Relaxed structures from a DFT study of CHOH adsorbed on Mo(110) precovered with 1.1 PhMe per nm²

They can include metastable forms and reference structures, such as a clean host or a free molecule. Learned potentials proposed many of the starting structures, and made any amorphous part.

A slab (C15H18Mo100O), relaxed in rev-vdW-DF2 with the first 50 atoms held:
134
Lattice="13.6343 0 0 -4.5448 12.8545 0 0 0 25" pbc="T T F"
Mo 0 0 6
Mo 2.727 0 6
Mo 5.454 0 6
Mo 8.181 0 6
Mo 10.907 0 6
Mo -0.909 2.571 6
Mo 1.818 2.571 6
Mo 4.545 2.571 6
Mo 7.272 2.571 6
Mo 9.998 2.571 6
Mo -1.818 5.142 6
Mo 0.909 5.142 6
Mo 3.636 5.142 6
Mo 6.363 5.142 6
Mo 9.089 5.142 6
Mo -2.727 7.713 6
Mo 0 7.713 6
Mo 2.727 7.713 6
Mo 5.454 7.713 6
Mo 8.181 7.713 6
Mo -3.636 10.284 6
Mo -0.909 10.284 6
Mo 1.818 10.284 6
Mo 4.545 10.284 6
Mo 7.272 10.284 6
Mo 0.909 1.286 8.226
Mo 3.636 1.286 8.226
Mo 6.363 1.286 8.226
Mo 9.089 1.286 8.226
Mo 11.816 1.286 8.226
Mo 0 3.856 8.226
Mo 2.727 3.856 8.226
Mo 5.454 3.856 8.226
Mo 8.181 3.856 8.226
Mo 10.907 3.856 8.226
Mo -0.909 6.427 8.226
Mo 1.818 6.427 8.226
Mo 4.545 6.427 8.226
Mo 7.272 6.427 8.226
Mo 9.999 6.427 8.226
Mo -1.818 8.998 8.226
Mo 0.909 8.998 8.226
Mo 3.636 8.998 8.226
Mo 6.363 8.998 8.226
Mo 9.089 8.998 8.226
Mo -2.727 11.569 8.226
Mo 0 11.569 8.226
Mo 2.727 11.569 8.226
Mo 5.454 11.569 8.226
Mo 8.181 11.569 8.226
Mo 2.734 0.011 10.443
Mo 8.183 0 10.44
Mo 1.807 2.573 10.449
Mo 0.913 5.136 10.436
Mo 6.363 5.127 10.439
Mo 2.739 7.717 10.449
Mo -3.617 10.295 10.422
Mo 1.818 10.285 10.449
Mo 10.904 0.012 10.462
Mo 4.539 2.578 10.463
Mo 7.288 2.559 10.458
Mo 10 2.574 10.452
Mo 12.727 2.558 10.452
Mo -1.812 5.136 10.469
Mo 9.084 5.14 10.462
Mo 3.633 5.154 10.455
Mo 0.012 7.712 10.467
Mo 5.462 7.694 10.451
Mo 8.17 7.72 10.469
Mo 10.894 7.726 10.459
Mo -0.908 10.29 10.457
Mo 4.537 10.284 10.467
Mo 7.278 10.28 10.474
Mo -4.531 12.847 10.456
Mo 0.923 12.846 10.456
Mo 3.627 8.954 12.549
Mo 0.938 1.258 12.585
Mo 3.643 1.26 12.575
Mo 6.357 1.282 12.648
Mo 11.86 1.298 12.557
Mo 5.495 3.856 12.57
Mo 8.181 3.904 12.573
Mo 10.908 3.857 12.584
Mo 4.548 6.398 12.582
Mo 7.279 6.43 12.629
Mo 10.066 6.401 12.602
Mo -0.948 6.457 12.618
Mo -1.827 8.99 12.604
Mo 0.902 9.002 12.572
Mo 6.333 8.988 12.644
Mo -2.739 11.534 12.604
Mo -0.049 11.563 12.56
Mo 5.476 11.584 12.638
Mo 8.203 11.566 12.581
Mo 9.102 1.303 12.719
Mo 2.753 3.833 12.746
Mo 0.029 3.856 12.679
Mo 1.813 6.407 12.676
Mo 9.119 8.991 12.69
Mo 2.724 11.558 12.72
C 7.778 8.113 14.111
C 0.247 5.63 14.621
H 7.907 7.138 14.667
C 4.237 11.533 14.747
C 6.743 0.077 14.774
C 7.566 1.282 14.784
C 1.273 3.383 14.833
C 2.709 5.412 14.812
C 5.063 12.739 14.778
C 8.996 1.179 14.934
C 2.622 3.95 14.922
C 0.091 4.199 14.862
H -0.635 6.254 14.891
C 1.544 6.254 14.859
O 6.812 8.907 14.906
C 2.797 11.62 14.932
H 7.239 9.785 15.025
H 5.716 0.171 15.141
H 7.106 2.209 15.139
H 3.659 5.852 15.149
H 4.692 10.603 15.106
H 6.092 12.642 15.136
H 1.175 2.345 15.176
H -0.818 3.82 15.334
H 1.6 7.234 15.337
H 9.543 1.977 15.434
H 3.632 2.152 15.592
H 4.66 3.606 15.576
H 2.503 9.581 15.583
H 1.02 10.568 15.585
C 3.641 3.238 15.784
C 2.103 10.588 15.786
H 3.428 3.401 16.858
H 2.253 10.806 16.86

A slab (C15H18Mo100O), relaxed in rev-vdW-DF2 with the first 50 atoms held:
134
Lattice="13.6343 0 0 -4.5448 12.8545 0 0 0 25" pbc="T T F"
Mo 0 0 6
Mo 2.727 0 6
Mo 5.454 0 6
Mo 8.181 0 6
Mo 10.907 0 6
Mo -0.909 2.571 6
Mo 1.818 2.571 6
Mo 4.545 2.571 6
Mo 7.272 2.571 6
Mo 9.998 2.571 6
Mo -1.818 5.142 6
Mo 0.909 5.142 6
Mo 3.636 5.142 6
Mo 6.363 5.142 6
Mo 9.089 5.142 6
Mo -2.727 7.713 6
Mo 0 7.713 6
Mo 2.727 7.713 6
Mo 5.454 7.713 6
Mo 8.181 7.713 6
Mo -3.636 10.284 6
Mo -0.909 10.284 6
Mo 1.818 10.284 6
Mo 4.545 10.284 6
Mo 7.272 10.284 6
Mo 0.909 1.286 8.226
Mo 3.636 1.286 8.226
Mo 6.363 1.286 8.226
Mo 9.089 1.286 8.226
Mo 11.816 1.286 8.226
Mo 0 3.856 8.226
Mo 2.727 3.856 8.226
Mo 5.454 3.856 8.226
Mo 8.181 3.856 8.226
Mo 10.907 3.856 8.226
Mo -0.909 6.427 8.226
Mo 1.818 6.427 8.226
Mo 4.545 6.427 8.226
Mo 7.272 6.427 8.226
Mo 9.999 6.427 8.226
Mo -1.818 8.998 8.226
Mo 0.909 8.998 8.226
Mo 3.636 8.998 8.226
Mo 6.363 8.998 8.226
Mo 9.089 8.998 8.226
Mo -2.727 11.569 8.226
Mo 0 11.569 8.226
Mo 2.727 11.569 8.226
Mo 5.454 11.569 8.226
Mo 8.181 11.569 8.226
Mo 5.454 -0.001 10.432
Mo 13.625 0.003 10.439
Mo 7.27 2.576 10.439
Mo 0.919 5.167 10.416
Mo 9.094 5.153 10.446
Mo 5.446 7.71 10.447
Mo 10.899 7.703 10.445
Mo -0.907 10.279 10.438
Mo 6.356 12.85 10.439
Mo 2.732 0.003 10.475
Mo 8.168 0.002 10.479
Mo 4.55 2.55 10.457
Mo -0.904 2.565 10.468
Mo 1.799 2.585 10.472
Mo 9.988 2.574 10.47
Mo -1.801 5.136 10.481
Mo 3.654 5.128 10.459
Mo 6.38 5.142 10.451
Mo -0.023 7.717 10.453
Mo 2.709 7.733 10.459
Mo 8.172 7.717 10.469
Mo -3.629 10.279 10.463
Mo 1.812 10.305 10.457
Mo 4.552 10.281 10.454
Mo 7.272 10.287 10.455
Mo 9.144 1.247 12.607
Mo 3.636 1.323 12.575
Mo 11.812 1.292 12.621
Mo 2.696 3.872 12.577
Mo 10.871 3.91 12.58
Mo -0.893 6.423 12.592
Mo 1.804 6.399 12.574
Mo 4.525 6.444 12.582
Mo 7.241 6.444 12.587
Mo 9.985 6.441 12.578
Mo 3.668 8.977 12.59
Mo 6.353 9.004 12.611
Mo 9.067 8.994 12.591
Mo 2.759 11.535 12.581
Mo 8.177 11.541 12.585
Mo -2.771 11.591 12.592
Mo 5.46 11.57 12.601
Mo 0.919 1.248 12.665
Mo 6.359 1.31 12.662
Mo -0.009 3.868 12.697
Mo 8.157 3.851 12.687
Mo -1.813 9.004 12.686
Mo 0.936 8.976 12.741
Mo 0.005 11.55 12.657
Mo 5.427 3.884 12.75
C -0.408 2.322 14.124
C 7.944 2.095 14.618
C -1.566 10.784 14.621
H 12.26 2.091 14.664
C 6.645 1.462 14.841
C 5.483 2.311 14.808
C 6.918 4.338 14.837
C -0.549 8.535 14.841
C 0.895 10.553 14.802
C -0.263 11.406 14.841
H 8.825 1.467 14.882
O 0.651 1.667 14.919
C 8.099 3.521 14.874
C 5.569 3.77 14.926
C 0.802 9.095 14.92
C -1.725 9.356 14.871
H -2.444 11.413 14.89
H 1.353 2.345 15.034
H 4.532 1.876 15.149
H 1.851 10.982 15.138
H 7.015 5.376 15.182
H -0.65 7.497 15.187
H 6.595 0.491 15.338
H 9.009 3.902 15.341
H -2.638 8.982 15.337
H -0.204 12.38 15.332
H 3.532 4.128 15.585
H 4.566 5.569 15.609
H 1.808 7.292 15.584
H 2.845 8.736 15.563
C 4.556 4.482 15.795
C 1.823 8.378 15.775
H 1.616 8.543 16.85
H 4.772 4.312 16.867

A slab (C15H18Mo100O), relaxed in rev-vdW-DF2 with the first 50 atoms held:
134
Lattice="13.6343 0 0 -4.5448 12.8545 0 0 0 25" pbc="T T F"
Mo 0 0 6
Mo 2.727 0 6
Mo 5.454 0 6
Mo 8.181 0 6
Mo 10.907 0 6
Mo -0.909 2.571 6
Mo 1.818 2.571 6
Mo 4.545 2.571 6
Mo 7.272 2.571 6
Mo 9.998 2.571 6
Mo -1.818 5.142 6
Mo 0.909 5.142 6
Mo 3.636 5.142 6
Mo 6.363 5.142 6
Mo 9.089 5.142 6
Mo -2.727 7.713 6
Mo 0 7.713 6
Mo 2.727 7.713 6
Mo 5.454 7.713 6
Mo 8.181 7.713 6
Mo -3.636 10.284 6
Mo -0.909 10.284 6
Mo 1.818 10.284 6
Mo 4.545 10.284 6
Mo 7.272 10.284 6
Mo 0.909 1.286 8.226
Mo 3.636 1.286 8.226
Mo 6.363 1.286 8.226
Mo 9.089 1.286 8.226
Mo 11.816 1.286 8.226
Mo 0 3.856 8.226
Mo 2.727 3.856 8.226
Mo 5.454 3.856 8.226
Mo 8.181 3.856 8.226
Mo 10.907 3.856 8.226
Mo -0.909 6.427 8.226
Mo 1.818 6.427 8.226
Mo 4.545 6.427 8.226
Mo 7.272 6.427 8.226
Mo 9.999 6.427 8.226
Mo -1.818 8.998 8.226
Mo 0.909 8.998 8.226
Mo 3.636 8.998 8.226
Mo 6.363 8.998 8.226
Mo 9.089 8.998 8.226
Mo -2.727 11.569 8.226
Mo 0 11.569 8.226
Mo 2.727 11.569 8.226
Mo 5.454 11.569 8.226
Mo 8.181 11.569 8.226
Mo -0.902 2.57 10.438
Mo 4.544 2.569 10.435
Mo 0.919 5.134 10.446
Mo 9.089 5.145 10.443
Mo 6.387 5.168 10.401
Mo 2.724 7.715 10.439
Mo 1.837 10.283 10.449
Mo 4.546 10.295 10.449
Mo -1.852 12.844 10.43
Mo 6.351 12.843 10.445
Mo 5.444 0 10.457
Mo 8.163 0.013 10.48
Mo 13.612 -0.001 10.452
Mo 1.817 2.59 10.464
Mo 7.265 2.577 10.471
Mo 10.005 2.57 10.464
Mo -1.804 5.14 10.481
Mo 3.638 5.145 10.482
Mo -2.728 7.717 10.455
Mo 0.012 7.686 10.461
Mo 5.446 7.723 10.469
Mo 8.188 7.722 10.452
Mo -3.63 10.285 10.452
Mo -0.881 10.268 10.464
Mo 7.275 10.28 10.471
Mo 3.639 1.29 12.598
Mo 9.062 1.292 12.594
Mo 2.769 3.81 12.625
Mo 8.187 3.846 12.61
Mo 5.494 3.875 12.616
Mo 10.853 3.901 12.607
Mo 4.593 6.394 12.602
Mo 7.269 6.416 12.583
Mo 9.988 6.435 12.604
Mo -0.934 6.46 12.585
Mo -1.849 9.01 12.581
Mo 6.386 8.999 12.587
Mo 9.092 8.992 12.616
Mo -2.718 11.556 12.576
Mo -0.001 11.591 12.572
Mo 2.7 11.586 12.589
Mo 5.449 11.565 12.571
Mo 8.199 11.556 12.592
Mo 0.926 1.25 12.738
Mo 6.393 1.299 12.678
Mo 11.813 1.287 12.663
Mo 0.008 3.81 12.674
Mo 1.828 6.43 12.673
Mo 0.891 9.014 12.745
Mo 3.614 8.998 12.685
C 4.425 2.731 14.069
H 4.659 1.52 14.204
C 12.026 3.028 14.603
C 3.375 7.207 14.616
C 12.995 0.757 14.792
C 11.833 1.602 14.842
C 0.917 7.428 14.805
C 2.357 9.454 14.839
C 0.719 1.299 14.927
C 0.84 2.754 14.864
C -0.301 3.626 14.859
H 11.153 3.671 14.864
C 2.078 6.578 14.853
H 4.261 6.584 14.878
C 3.537 8.635 14.866
C 1.007 8.889 14.92
H -0.038 6.998 15.141
H 8.329 12.572 15.13
H 1.792 3.158 15.227
H 2.455 10.49 15.189
H 10.915 1.243 15.31
H -0.238 4.601 15.347
H 2.023 5.605 15.346
H 4.446 9.008 15.341
O 4.224 3.091 15.417
H -2.857 12.308 15.53
H 4.751 3.898 15.576
H -1.038 9.241 15.558
H -0.008 10.69 15.578
H 2.715 0.901 15.69
C 1.688 0.525 15.795
C -0.018 9.605 15.771
H 0.188 9.445 16.847
H 1.398 0.611 16.86

A slab (C15H18Mo100O), relaxed in rev-vdW-DF2 with the first 50 atoms held:
134
Lattice="13.6343 0 0 -4.5448 12.8545 0 0 0 25" pbc="T T F"
Mo 0 0 6
Mo 2.727 0 6
Mo 5.454 0 6
Mo 8.181 0 6
Mo 10.907 0 6
Mo -0.909 2.571 6
Mo 1.818 2.571 6
Mo 4.545 2.571 6
Mo 7.272 2.571 6
Mo 9.998 2.571 6
Mo -1.818 5.142 6
Mo 0.909 5.142 6
Mo 3.636 5.142 6
Mo 6.363 5.142 6
Mo 9.089 5.142 6
Mo -2.727 7.713 6
Mo 0 7.713 6
Mo 2.727 7.713 6
Mo 5.454 7.713 6
Mo 8.181 7.713 6
Mo -3.636 10.284 6
Mo -0.909 10.284 6
Mo 1.818 10.284 6
Mo 4.545 10.284 6
Mo 7.272 10.284 6
Mo 0.909 1.286 8.226
Mo 3.636 1.286 8.226
Mo 6.363 1.286 8.226
Mo 9.089 1.286 8.226
Mo 11.816 1.286 8.226
Mo 0 3.856 8.226
Mo 2.727 3.856 8.226
Mo 5.454 3.856 8.226
Mo 8.181 3.856 8.226
Mo 10.907 3.856 8.226
Mo -0.909 6.427 8.226
Mo 1.818 6.427 8.226
Mo 4.545 6.427 8.226
Mo 7.272 6.427 8.226
Mo 9.999 6.427 8.226
Mo -1.818 8.998 8.226
Mo 0.909 8.998 8.226
Mo 3.636 8.998 8.226
Mo 6.363 8.998 8.226
Mo 9.089 8.998 8.226
Mo -2.727 11.569 8.226
Mo 0 11.569 8.226
Mo 2.727 11.569 8.226
Mo 5.454 11.569 8.226
Mo 8.181 11.569 8.226
Mo 5.433 0 10.449
Mo 4.544 2.564 10.436
Mo 6.362 5.142 10.432
Mo 0.912 5.165 10.415
Mo 2.726 7.724 10.449
Mo 8.178 7.717 10.435
Mo -3.626 10.295 10.448
Mo 1.824 10.286 10.446
Mo 6.344 12.849 10.437
Mo 8.156 0.014 10.459
Mo 13.623 0 10.464
Mo -0.899 2.566 10.465
Mo 1.816 2.574 10.496
Mo 7.265 2.592 10.452
Mo 9.999 2.567 10.452
Mo -1.804 5.135 10.46
Mo 3.642 5.14 10.478
Mo 9.083 5.144 10.475
Mo -0.003 7.716 10.453
Mo 5.458 7.692 10.455
Mo 10.9 7.72 10.466
Mo -0.902 10.282 10.467
Mo 4.567 10.273 10.46
Mo 7.292 10.285 10.455
Mo -1.83 12.852 10.458
Mo 9.123 1.271 12.585
Mo 11.803 1.294 12.616
Mo 8.201 3.827 12.589
Mo 2.679 3.899 12.607
Mo 10.857 3.907 12.611
Mo -0.912 6.43 12.608
Mo 1.786 6.418 12.595
Mo 10.035 6.398 12.613
Mo 4.505 6.463 12.581
Mo -1.803 8.999 12.591
Mo 0.91 8.988 12.606
Mo 3.603 9.009 12.588
Mo 2.74 11.546 12.578
Mo -2.721 11.562 12.573
Mo 0.027 11.556 12.582
Mo 5.442 11.592 12.578
Mo 8.159 11.556 12.578
Mo 0.915 1.251 12.655
Mo 3.68 1.292 12.691
Mo 6.4 1.264 12.736
Mo 5.463 3.841 12.655
Mo -0.018 3.882 12.68
Mo 7.258 6.456 12.66
Mo 6.331 9.023 12.736
Mo 9.08 8.989 12.682
C -0.472 2.318 14.08
H 12.173 2.106 14.601
C 3.926 3.051 14.612
C 8.836 7.234 14.622
C 4.98 0.819 14.838
C 6.393 2.859 14.767
C 5.22 3.696 14.833
C 7.533 6.612 14.842
C 6.375 7.466 14.8
C 7.822 9.486 14.82
C 6.322 1.397 14.907
C 3.788 1.618 14.868
O 0.565 1.696 14.926
H 3.05 3.686 14.885
H 9.713 6.605 14.895
C 8.998 8.662 14.867
C 6.469 8.926 14.913
H 7.345 3.302 15.101
H 5.42 7.039 15.139
H 1.173 2.426 15.16
H 7.923 10.525 15.162
H 0.349 12.636 15.187
H 5.266 4.663 15.338
H 7.475 5.641 15.338
H 9.908 9.039 15.337
H 2.9 1.209 15.354
H 8.374 1.071 15.536
H 4.433 9.286 15.577
H 5.468 10.731 15.583
H 2.807 12.473 15.601
C 7.357 0.709 15.768
C 5.457 9.645 15.777
H 7.161 0.896 16.841
H 5.676 9.484 16.85
